| compound | space group | case | method | remark | result |
|---|---|---|---|---|---|
| the aqueous conversion of [NiF2(H2O)4] (octahedral, triplet) to [NiF2(H2O)3] (square pyramidal, triplet) | - | balanced by liquid water | PBE0-D3(BJ)/SMD//B3LYP-D4 with no outer waters | not checked against measurements | ΔG°(25 °C) 9.2 kJ/mol |
| an O vacancy near the interface of amorphous Al2O3 on β-Ga2O3(-201) | - | 3.4 Å into the amorphous Al2O3 from interface 2, at a site bonded to 3 Al | r²SCAN | one site in one model; a nearby site is lower; a lower state of another sort isn't counted; a lower structure may be missing; the same calculation in HSE06 missed its lab check | effective correlation energy U_eff at charge state +1 -0.82 eV |
| reaction AgCl(C<sub>2</sub>H<sub>4</sub>)(g) → AgCl(g) + C<sub>2</sub>H<sub>4</sub>(g) | - | - | CCSD(T)//ωB97X-D3(BJ) | not checked against measurements | bond dissociation energy at 0 K 1.17 eV |
| molybdenum | #229 | stretched along [100], otherwise unconstrained | r²SCAN | - | true stress at 15% tensile strain 30.6 GPa |
| Hf<sub>0.5</sub>Zr<sub>0.5</sub>O<sub>2</sub> (polar orthorhombic Pca2₁) doped with Al on 6.25% of the cation sublattice and charge-balanced by vacancies on 1.56% of O sites | - | zero stress, one Hf<sub>15</sub>Zr<sub>15</sub>Al<sub>2</sub>O<sub>63</sub> SQS supercell, coherent switching, oxygen moving across the cation planes, Pbcm pathway | r2SCAN+rVV10 | - | V/N<sub>cation</sub> at the transition state 32.39 Å3; calculated band-gap energy (at the transition state) 3.77 eV |
| hexagonal SiC (4H, P6₃mc) with 3.0×10²¹ In atoms/cm³ occupying 6.25% of the Si positions | - | neutral dopant in a periodic supercell, hexagonal site with 4 C neighbors, undoped r2SCAN lattice parameters, 3m site symmetry, without SOC | LAK on r2SCAN geometries | not checked against measurements; another form is close in energy, and other methods may prefer it; its carriers are neither clearly free nor bound; the valence band edge is ill-defined | calculated mean height above the valence band edge of the minority-spin impurity band in the forbidden gap 0.43 eV; calculated E<sub>min</sub> − E<sub>V</sub> for the minority-spin impurity band in the band gap -0.18 eV; calculated highest energy of the dopant-induced gap band in the minority spin channel with respect to the VBM 0.85 eV; in-gap impurity band (IB) occupancy for minority spin 37 %; fraction of the minority-spin in-gap impurity band localized on In 22 %; weight on the first coordination shell of In of the minority-spin impurity band (IB) within the bandgap 54 % |
| Si0.5Ge0.5(100)-(2×1), with one H on each dimer atom, then modified (added HCl: 4.9 per nm²) | - | recoil ejection of SiCl3 from the surface, kick along the outward normal to the group SiCl3 as a whole, which has 1 Si-Ge bond to the surface and whose Si lies 1.18 Å below the highest atom, 1.22 nm² cell at 0 K | HSE06 on r2SCAN geometries | not checked against measurements | unrelaxed removal energy of neutral SiCl<sub>3</sub> (all atoms fixed) 2.67 eV |
| a-GaZnO (Ga:Zn = 1:2) | - | Zn atom (bonded to 4 O; 3.97 Å from the defect) (the lower in coupling of 2 such) at an O vacancy holding one H (charge -1; as H on metal; the missing O was bonded to 2 Ga and 1 Zn; nearest metals Ga at 1.6 Å, Ga at 1.7 Å, Zn at 2.1 Å, Zn at 2.6 Å and Zn at 3.5 Å) | LAK on r2SCAN geometries | such values missed their lab check; a learned potential made the glass; metals trap two of the electrons, and in HSE06 such forms are almost never as stable as charge +1 | ⁶⁷Zn quadrupole coupling C_Q (eQV_zz/h) 23.7 MHz |
| amorphous InGaZnO4 | - | Zn atom (bonded to 4 O; 2.75 Å from the defect) at interstitial H (charge -1; as a hydroxyl; nearest metals Ga at 2.4 Å, In at 2.6 Å, Ga at 2.7 Å, Zn at 2.8 Å and In at 3.3 Å) | HSE06 on r2SCAN geometries | such values missed their lab check; a learned potential made the glass; it may ionize in a larger cell; metals trap two of the electrons, and in HSE06 such forms are almost never as stable as charge +1 | ⁶⁷Zn quadrupole coupling C_Q (eQV_zz/h) 23.1 MHz |
| F_S defect in a free-standing 1T-SnS<sub>2</sub> monolayer | - | - | dielectric-dependent range-separated hybrid r2SCAN | - | ground-state charge for electron chemical potential at midgap 1 e; highest stable charge state 1 e; q<sub>min</sub> (stable charge states) -1 e |
| pristine free-standing hexagonal SiO<sub>2</sub> bilayer with one S atom on it | - | - | RPBE-D3(0) on r2SCAN+rVV10 geometries | barely checked against measurements | E(host) + E(free atom) − E(host + atom) at the lowest-energy site 0.06 eV |
| the reaction SiI3OCH3* → CH3O* + SiI3* on Si-terminated TaSi2(10-12) | - | - | optB88-vdW//rev-vdW-DF2 | not checked against measurements | reaction energy E<sub>rxn</sub>, non-interacting separate adsorbates -1.20 eV |